First-principles data

According to EAM (force field), TiAlCu2 (P4/nmm) (remark: doubtful: it relaxed to a cell whose proportions differ from the given one's by over 8%) has a C11 of 67.51 GPa, a C12 of 83.71 GPa, a C13 of 75.38 GPa, a C33 of 96.96 GPa and a C44 of 49.57 GPa.

At the MACE-MPA-0 (machine-learned potential) level, Na2SrSiO4 (I-42m) shows a C11 of 156.7 GPa, a C12 of 3.84 GPa, a C13 of 61.27 GPa, a C33 of 99.81 GPa and a C44 of -40.32 GPa.

According to DFT-HSE06, PbSiC (P-3m1) (remark: doubtful: the cell is unstable against strain in DFT) has a C11 of 97.84 GPa, a C12 of 35.56 GPa, a C13 of 18.23 GPa, a C33 of 85.64 GPa and a C44 of -16.52 GPa.

At the PET-OMAD-S (machine-learned potential) level, Ba2Au (P-3m1) shows a C11 of 25.20 GPa, a C12 of 3.99 GPa, a C13 of 29.19 GPa, a C33 of 39.54 GPa and a C44 of 22.32 GPa.

According to DFT-PBEsol, cubic Ni6Y2B (#225) (remark: doubtful: the cell is unstable against strain in DFT) has a C11 of 204.5 GPa, a C12 of 129.9 GPa and a C44 of -28.93 GPa.

According to DFT-PBEsol, tetragonal Cu2SrTe2 (#139) (remark: doubtful: the cell is unstable against strain in DFT) has a C11 of 106.2 GPa, a C12 of 17.59 GPa, a C13 of 37.63 GPa, a C33 of 99.20 GPa and a C44 of -12.57 GPa.

According to PET-MAD-S 1.6 (machine-learned potential), rhombohedral HfTeCl2 (#160) has a C11 of 65.97 GPa, a C12 of 135.1 GPa, a C13 of 46.83 GPa, a C33 of 105.8 GPa and a C44 of 36.25 GPa.

According to DFT-PBEsol, tetragonal Nb2ScLaO8 (#82) (remark: doubtful: the cell is unstable against strain in DFT) has a C11 of 223.9 GPa, a C12 of 133.4 GPa, a C13 of 81.46 GPa, a C33 of 184.1 GPa and a C44 of 18.32 GPa.

According to DFT (LDA), SnCuGe (F-43m) has a C11 of 128.7 GPa, a C12 of 72.57 GPa and a C44 of 0.23 GPa.

At the DFT-PBEsol level, cubic PdRu7 (#229) (remark: doubtful: the cell is unstable against strain in DFT) shows a C11 of 96.19 GPa, a C12 of 400.4 GPa and a C44 of 180.2 GPa.

According to PET-MAD-S 1.6 (machine-learned potential), tetragonal In2RbClBr2 (#139) has a C11 of 26.98 GPa, a C12 of 20.71 GPa, a C13 of 6.84 GPa, a C33 of 36.31 GPa and a C44 of -1.66 GPa.

At the PET-MAD-S 1.6 (machine-learned potential) level, tetragonal CuNb4Sc (#123) (remark: doubtful: the cell is unstable against strain in DFT) shows a C11 of 184.2 GPa, a C12 of 99.20 GPa, a C13 of 87.34 GPa, a C33 of 202.6 GPa and a C44 of 3.76 GPa.